First-principles data

| formula | space group | system | observed | method | remark | result |
|---|---|---|---|---|---|---|
| ordered Sc0.5Ga0.5N | P3m1 | same cell size and shape as AlGaN2 | - | DFT (PBE) | without LO-TO splitting | maximum zone-center phonon frequency (no LO-TO splitting) 738 cm⁻¹ |
| MoNbIr2O8 | Pm | - | - | r2SCAN meta-GGA | doubtful | net magnetic moment μ 0.08 Bohr magnetons per atom |
| Mn2As | P4/nmm | - | Mn2As (tetragonal, P4/nmm): ordered moment = 3.5 μB (for Mn, 290 K, Mn II site) | LAK | - | N(E) within ~0.4 eV of E_F 0.660 states/eV per atom; highest spin magnetic moment among all atomic sites 3.331 μB |
| Ru3C | Cmcm | at 6 gigapascals | - | MACE-MPA-0 (machine-learned potential) | - | mean atomic volume 11.6 Å³/atom |
| Sb2TeSe | R-3m | - | - | SevenNet-0 (machine-learned potential) | doubtful: it relaxed to a cell whose proportions differ from the given one's by over 8% | ΔH_f -0.04 eV/atom |
| B2 CoHf | - | - | - | SCAN | not the ground state; doubtful | N(E) within ~0.2 eV of E_F 0.384 states/eV per atom; degree of spin polarisation around E_F 49.92 %; highest spin magnetic moment among all atomic sites 1.400 μB |
| FeGaO3 | R-3 | uniaxial [1-100] strain of -4.5% | unstrained FeGaO3 (Pc2_1n, Pna21): ordered moment = 4.5 μB (for Fe, Fe2 site) | DFT-LDA | - | highest spin magnetic moment among all atomic sites 4.006 μB |
| Ga8CoY2 | P4/mmm | uniaxial [001] strain of -1% | - | DFT (PBE) | - | mean atomic volume 18.2 Å³/atom |
| In5BN6 | P3m1 | - | - | r2SCAN meta-GGA | doubtful: the gap is so narrow that the bands may be crossed or inverted | computed minimum vertical band gap 0.102 eV |
| AgCuKI3 | Pmm2 | - | - | PET-MAD-S 1.6 (machine-learned potential) | - | ΔH_f -0.83 eV/atom |
| Si2GeSn | R3m | -3% biaxial strain in the (10-10) plane | - | GFN1-xTB (tight binding) | - | mean atomic volume 23.7 Å³/atom |
| ZrTaCN | P4/mmm | - | - | DFT (PBE) | - | ΔH_f -1.03 eV/atom |